Computed values

r²SCAN gives an In atom (bonded to 6 O; 3.94 Å from the defect) at interstitial H (charge +1; as a hydroxyl; nearest metals Ga at 2.4 Å, Ga at 2.5 Å, Ga at 2.6 Å, Ga at 2.6 Å and In at 2.7 Å) in amorphous In-Ga-Zn oxide (In:Ga:Zn = 1:4:1) (remark: such values missed their lab check, which had only other elements; a learned potential made the glass; the sign means little, as η is near 1) a QCC C_Q for In-115 of 179 MHz and an electric field gradient asymmetry parameter of 0.98.

HSE06 (partly with r2SCAN force constants) + T-matrix and Boltzmann transport gives Mo on Si's site in 3C-SiC [F-43m] (charge +2, no free-carrier scattering, 1e20 defects/cm³) (remark: the same calculation in r2SCAN missed its lab check on dopants that give free carriers; the defect's scattering is probably a little low; may not be converged in the phonon mesh; from a small supercell, whose images affect the defect strongly) a lattice thermal conductivity at room temperature with defect scattering from force-constant changes only of 341 W/m·K.

r2SCAN+rVV10 gives the reaction HfCpCl3 → Hf(C5H5)Cl2* + Cl* (HfCpCl3 = trichloro(cyclopentadienyl)hafnium) on amorphous HfO₂ film surface with an areal OH density of 6.7/nm² (1.19 nm² cell) (remark: one patch of a glass that a learned potential made) a Bader charge of the reacting O atom at the transition state of -1.30 e and a Bader charge of the reacting Cl atom at the transition state of -0.78 e.

PBEsol + Landauer transport gives the N-terminated rock-salt TiN(111) / C11b MoSi2(110) junction (listed from the bottom up, matched at 7:3 surface cells, strained by up to 0.6%, each crystal's close-packed rows turned from the last one's by 19°) (remark: the same calculation in r2SCAN missed its lab check on sharp joins of pure metals; an idealized interface; sensitive to the cell, as the crystal has few channels) a resistance–area product (RA) of 10.1 fΩ m², an average reflected fraction of electrons incident from the lower TiN crystal of 94.8 %, a mean electron reflection probability for incidence from the upper MoSi₂ of 43.1 % and a conductance per area from the Landauer formula of 0.06799 ×10¹⁵ S/m².

r²SCAN gives an O atom (bonded to 2 Ga and 1 Zn; to 3 Ga and 1 Zn without the defect; 3.53 Å from the defect) at interstitial H (charge -1; as a hydroxyl; nearest metals Zn at 2.4 Å, In at 2.7 Å, Ga at 2.7 Å, Zn at 2.7 Å and In at 2.8 Å) in In-Ga-Zn oxide (amorphous, 1:3:2 metal atomic ratio) (remark: such values missed their lab check; a learned potential made the glass; metals trap two of the electrons, and in HSE06 such forms are almost never as stable as charge +1; includes a lasting rearrangement of the glass) a nuclear quadrupole coupling constant C_Q of ¹⁷O of -3.82 MHz and an electric field gradient asymmetry parameter of 0.66.

r2SCAN-D4//ωB97X-D3(BJ) gives the gas-phase dissociative electron attachment e⁻ + InEt2Cl → InEt2⁻ + Cl (remark: not checked against measurements) a thermochemical threshold at 0 K of 3.11 eV.

rev-vdW-DF2//r2SCAN+rVV10 predicts that the reaction AsH2* + H* → AsH* + H2(g) (elimination from an adsorbed fragment; the group's H leaves with the other site's H) at two bonded surface atoms (Si-AsH2 and Si-H) on otherwise hydrogen-terminated Si(110) surface (1.25 nm² cell) (remark: not checked against measurements; the path's product lies well above the lowest) has an energy of reaction including desorption of the gaseous product of 2.01 eV, a reaction energy (to the adsorbed products, before desorption) of 1.96 eV and a desorption energy E_des of the gaseous product of 0.05 eV.

HSE06 predicts that a vacancy–Li defect pair (V(O)–Li(Zn)) in indium gallium zinc oxide [P2/m] (with its cations ordered, on the O site with 3 In + 1 Zn neighbours at a mean 2.12 Å, net spin 0 μB at charge +1 and 1 μB at charge 0, in a metastable form at charge +1) (remark: one charge is never the lowest (negative U); from an extrapolated curve; such barriers missed their lab check, and real ones can be far lower) has a height of the crossing point above the initial-state minimum in the configuration coordinate diagram, electron capture at q = +1 of 0.15 eV, a Marcus barrier for electron capture in charge state +1 of 0.16 eV and an E_b (Marcus), hole capture, q = 0 of 1.02 eV.

r2SCAN+rVV10 predicts that initially clean NiSi(010) (Pnma setting, b the shortest axis) after adsorption of 10.6 I/nm² (1.13 nm² cell) (remark: a rebuilt layer, which a real surface needn't reach; the starting surface has a lower form) has a broken back-bond count per simulation cell of 18.

r2SCAN+rVV10 predicts that HfBr₄ adsorbed on the α-cristobalite SiO₂ (101) surface with 2.4 OSiMe3 nm⁻² and 2.4 OH nm⁻² (coverage 0.61 per nm², intact) (remark: distant slab atoms move, so it may depend on the cell's size; one of several forms of this termination) has a shortest Hf(adsorbate)-O(surface) bond length of 2.29 angstrom, a shortest hydrogen bond donated by surface O-H groups, H···Br distance of 2.46 angstrom and a largest change in d(Br–Hf) from the free to the adsorbed molecule of 0.102 angstrom.

rev-vdW-DF2 predicts that the sublimation In2(C2H7N2)2(Me)4(s) → In2(C2H7N2)2(Me)4(g) (C2H7N2 has SMILES CN(C)[NH-]) (molecular crystal, space group P-1, 1 formula unit per primitive cell, hypothetical packing copied from the Ga analogue) (remark: this method missed its lab check on differences between like compounds; the real compound may be bridged, and far less volatile) has a ΔE_ZPE (gas minus crystal) of -5.5 kJ mol⁻¹.

ωB97M-V//r2SCAN+rVV10 predicts that the reaction H2 → H* + H* on OH-terminated a-WO₃ (4.1 OH/nm²) as a model for tungsten native oxide (1.46 nm² cell) (remark: r2SCAN+rVV10 missed its lab check on barriers; one patch of a glass that a learned potential made) has an E_a from the adsorbed state of 1.89 eV and an E_TS relative to the separated reactants of 1.79 eV.

r2SCAN molecular dynamics predicts that one impact of a neutral 8 eV He atom on bare W(100) (incident along the normal, on a line that passes 1.18 Å from W at the top and 1.37 Å from W 1.5 Å below the top, slab at 0 K) (remark: one trajectory, not a mean) has a final KE of the retained atoms (t = 124 fs) of 0.39 eV, a change in potential energy ΔU at the end of the trajectory, t = 124 fs of 0.59 eV and a final energy loss to the surrounding solid through damping after 124 fs of 0.09 eV.

rev-vdW-DF2 gives Ru(EtCp)2 adsorbed on bare Ru(0001) (coverage 0.99 per nm², intact) (remark: the same calculation in r2SCAN+rVV10 missed its lab check; at best metastable, as a reacted form is lower in r2SCAN+rVV10) an adsorption energy E_ads (negative = exothermic) of -1.36 eV.

ωB97X-D3(BJ) gives gaseous Te(SMe)2 (name: bis(methanethiolato)tellurium) a Hirshfeld partial charge on tellurium of 0.13 e and a Hirshfeld charge on each methanethiolato ligand of -0.06 e.

rev-vdW-DF2 gives solid Zn(C10H23B2N2)2 (C10H23B2N2 has SMILES CB1[C-](C)B(C)N(C(C)C)N1C(C)C) (molecular crystal, space group P-1, 3 formula units per primitive cell, an ordered model of a disordered crystal) a crystal density of 1.168 g cm⁻³.

optB88-vdW//rev-vdW-DF2 gives the reaction RhCp(CO)2* → RhCp(CO)* + CO* on Rh(211) (remark: the same calculation in rev-vdW-DF2 missed its lab check; a bond is so stretched that an adsorbate may be little more than its pieces; a lower path, on which other bonds change too, may exist; the barrier may be far too high, as the path may not begin at the reactant's lowest pose; it probably has a faster way to split) a forward barrier E_a,fwd, referenced to the adsorbed reactant of 0.72 eV.

a collision-limit estimate on r2SCAN-D4//PBE0-D3(BJ) gives the gas-phase reaction GaMe3(NCMe) → GaMe3 + MeCN (NCMe: acetonitrile) (remark: not checked against measurements) a log10(k∞,max/s⁻¹) at 200 °C of 12.4.

r²SCAN gives an O atom (bonded to 2 In and 1 Ga; 3.18 Å from the defect) at an O vacancy (charge +2; the missing O was bonded to 2 In and 1 Ga; nearest metals In at 2.2 Å, Ga at 2.3 Å, In at 2.6 Å, In at 3.0 Å and Ga at 3.4 Å) in In-Ga-Zn oxide (amorphous, 3:2:1 metal atomic ratio) (remark: not checked against measurements; a learned potential made the glass; without the cell's charged background, about 0.2 eV higher per unit of positive charge; with the core hole its sign may differ) an initial-state O 1s core-level shift (CLS) from the mean O binding energy in the defect-free film of 0.22 eV and an initial-state chemical shift of the O 1s XPS binding energy from the same atom's defect-free value of 0.11 eV.

r2SCAN+rVV10 gives wurtzite GaN doped with 25% Sc on the cation sites ((0001) film at +3% biaxial strain, one quasi-random Ga36Sc12N48 cell, uniform polarization reversal through the layered hexagonal structure) (remark: not checked against measurements) an energy barrier for polarization reversal of 237.3 meV per formula unit and a reaction energy of polarization switching, E_final − E_initial, without dopant rearrangement of 2.7 meV per formula unit.

r²SCAN gives the substitutional Ti-Ti pair on Al sites in nickel monoaluminide [Pm3̄m] (CsCl type structure, 108-site supercell, 4.04 Å apart, on lattice sites 4.05 Å apart, sharing 2 host neighbours) (remark: not checked against measurements; may not be converged with the k-mesh) a binding energy E_b (positive values indicate an attractive interaction) of 0.043 eV.

transition-state theory on r2SCAN+rVV10 predicts that the reaction O-H* + MoO2Cl2 → O-MoO2Cl* + HCl on amorphous TiO2 with 4.1 OH per nm² (1.46 nm² cell, gas at 10 Pa) (remark: this method missed its lab check on sticking probabilities; a higher saddle may lie on the way; one patch of a glass that a learned potential made) has an Arrhenius activation energy of the surface reaction starting from the adsorbed state at 250 °C of 0.39 eV, a log10(ν / s⁻¹) of the reaction out of the adsorbed state at 250 °C of 13.5, a log10[k(250 °C)/s⁻¹] for the adsorbed precursor state reacting of 9.8, a log10(k_rev/s⁻¹) at 250 °C of 10.9 and a log10 γ (γ = reaction probability per collision) at 250 °C of 0.0.

r2SCAN+rVV10 predicts that SiH₄ on the (0001) face of β-Si₃N₄ with surface densities of 6.0 nm⁻² Cl and 6.0 nm⁻² NH (coverage 0.67 per nm², intact) has a d_min(Si_ads···Cl_surf), nonbonded of 3.63 angstrom and a largest change in d(Si–H) from the free to the adsorbed molecule of 0.002 angstrom.

r2SCAN+rVV10//rev-vdW-DF2 predicts that CNH adsorbed on Al/Sc-terminated Al3Sc(111) (remark: the same calculation in rev-vdW-DF2 missed its lab check) has a formation energy taking CH₄(g), NH₃(g) and H₂(g) as reference states of 2.07 eV.

HSE06 on r2SCAN geometries predicts that an O atom (of a hydroxyl; neighbours Zn at 1.98 Å (which has 4 O), In at 2.17 Å (5 O), Zn at 2.33 Å (5 O); H at 0.996 Å; 1.0 Å from the defect) at interstitial H (charge +1; as a hydroxyl; nearest metals Zn at 2.5 Å, In at 2.6 Å, Zn at 2.6 Å, Zn at 2.6 Å and Zn at 2.6 Å) in amorphous In-Zn oxide (In:Zn = 1:3) (remark: such values missed their lab check; a learned potential made the glass) has a nuclear quadrupole coupling constant C_Q of ¹⁷O of -4.69 MHz and an electric field gradient asymmetry parameter of 0.71.

PBEsol ΔSCF on r2SCAN geometries predicts that a N–Ge defect pair (Nᵢ–Ge(Ga)) in alpha-gallium(III) nitride (charge 0, atom: N with 1 Ge at 1.90 Å and 3 Ga at 1.98 to 1.99 Å, 1.9 Å from the defect) (remark: such values missed their lab check) has a N 1s core-level shift relative to the perfect crystal of 0.44 eV.

HSE06 on r2SCAN geometries gives an O atom (neighbours Zn at 1.83 Å (which has 3 O), Ga at 1.85 Å (4 O), Zn at 1.95 Å (5 O); 3.48 Å from the defect) at an O vacancy (charge +2; the missing O was bonded to 1 Ga and 2 Zn; nearest metals Zn at 2.4 Å, Zn at 2.5 Å, Ga at 3.0 Å, Zn at 3.6 Å and Zn at 3.6 Å) in In-Ga-Zn oxide (amorphous, 1:1:2 metal atomic ratio) (remark: such values missed their lab check; a learned potential made the glass) a nuclear quadrupole coupling constant C_Q of ¹⁷O of 4.48 MHz and an electric field gradient asymmetry parameter of 0.63.

r2SCAN+rVV10 gives the reaction Si-N + H2O → Si-OH + H-N of one molecule with one Si-N bond in Si₂N₂O glass (at one 1.88 Å bond picked for a low transition state, with the attacked Si bonded to 4 N, and the leaving N to 3 Si at angles of 89° and 156° to the bond, before the molecule comes) (remark: a learned potential made the glass) a Bader charge on Si at the site of attack of 3.02 e and a Bader charge on the leaving N atom of -2.24 e.

B2GP-PLYP-D3(BJ)//ωB97X-D3(BJ) predicts that e + GeCl₃(O₂CH) → Cl + GeCl₂(O₂CH)+ + 2e (dissociative ionization, gas phase) (remark: not checked against measurements) has a thermochemical threshold at 0 K of 11.36 eV.

optB88-vdW//PBE0-D3(BJ) gives the gas-phase reaction BHCl2 → BCl2 + H (remark: not checked against measurements) a reaction enthalpy at 298 K of 426.8 kJ mol⁻¹.

optB88-vdW//rev-vdW-DF2 predicts that the reaction CH2OH* → HCHO* + H* on Co(0001) (remark: the same calculation in rev-vdW-DF2 missed its lab check) has a forward barrier E_a,fwd, referenced to the adsorbed reactant of 0.71 eV.

r²SCAN gives an O atom (bonded to 1 Ga and 3 Zn; 2.94 Å from the defect) at interstitial H (charge +1; as a hydroxyl; nearest metals Ga at 2.3 Å, Zn at 2.6 Å, Ga at 2.7 Å, Zn at 2.9 Å and Zn at 3.1 Å) in a-Ga-Zn-O (cation ratio Ga:Zn = 1:5) (remark: not checked against measurements; a learned potential made the glass; without the cell's charged background, about 0.2 eV higher per unit of positive charge; with the core hole its sign may differ) an initial-state O 1s core-level shift (CLS) from the mean O binding energy in the defect-free film of 0.39 eV and an initial-state chemical shift of the O 1s XPS binding energy from the same atom's defect-free value of 0.01 eV.